Simulation summary

Task: estimate the ωB97M-V//ωB97X-D3(BJ) result for the gas-phase ion-pair formation e⁻ + InH(NEtMe) → InH⁻ + NEtMe⁺ (rearranged) + e⁻ (remark: not checked against measurements).
Answer: thermochemical threshold energy at 0 K 5.98 eV

Q: What does rev-vdW-DF2 give for PF3/CoSi(100), Co/Si-terminated surface (periodic surface cell of 1.17 square nanometres)?
A: The work function (3.4 per nm²) is 5.47 eV, the mean Bader charge per adsorbate (3.4 per nm²) is -0.04 e, the work function (4.3 per nm²) is 5.52 eV, the mean Bader charge per adsorbate (4.3 per nm²) is -0.04 e, the work function (5.1 per nm²) is 5.56 eV and the mean Bader charge per adsorbate (5.1 per nm²) is -0.03 e.

Task: estimate the r²SCAN result for an In atom (neighbours O at 2.03, 2.12, 2.13, 2.18 and 2.29 Å; nearest metal Ga at 3.13 Å; 4.57 Å from the defect) at an O vacancy holding one H (charge 0; as H on metal; the missing O was bonded to 2 In and 1 Ga; nearest metals Ga at 1.9 Å, In at 2.0 Å, In at 2.3 Å, Ga at 3.3 Å and Zn at 3.4 Å) in In-Ga-Zn oxide (amorphous, 3:2:1 metal atomic ratio) (remark: not checked against measurements; a learned potential made the glass; it may ionize in a larger cell; this method's Ga and In couplings were 30 to 70% too small in two measured radicals; the isotropic part lacks core polarization; this form is never the stable one in HSE06).
Answer: isotropic ¹¹⁵In hyperfine coupling 109 MHz, principal ¹¹⁵In hyperfine value (smallest in size) 106 MHz, principal ¹¹⁵In hyperfine value (middle in size) 106 MHz and principal ¹¹⁵In hyperfine value (largest in size) 115 MHz

Q: What does ωB97M-V//ωB97X-D3(BJ) give for gaseous ZnCl2 (name: zinc dichloride) (remark: not checked against measurements)?
A: The adiabatic ionization energy is 11.74 eV, the vertical electron affinity is 0.15 eV, the adiabatic electron affinity is 1.09 eV and the anion vertical detachment energy is 2.34 eV.